Calculated properties

* Mo(110) (clean surface), surface Mo atom (bonded to H and 10 Mo, and to Ta of the adsorbate; 0.1 Å above the adsorbate-free surface's top heavy atom) beside intact adsorbed Ta(NMe2)5, surface coverage 0.89 nm⁻²: r2SCAN+rVV10 (remark: partly dissociated, with a bond stretched by over 18%; at best metastable, as a reacted form is lower) bond length Mo-H 2.05 Å, shortest bond length Mo-Mo 2.65 Å, longest bond length Mo-Mo 3.20 Å, bond length Mo-Ta (to the adsorbate) 3.41 Å